{"compound": "C8H8CuN4NaO2Se4", "space_group": "P21/c, No. 14", "method": "r2SCAN+rVV10 shifted to the HSE06 gap", "long-wavelength limit of the optical refractive index n∞": 2.20, "ε∞": 4.83, "n(589 nm)": 2.28, "static electronic birefringence": 0.682, "Δn at 589 nm": 0.913, "optical absorption edge at 1 μm⁻¹ (direct transitions only) [eV]": 1.48}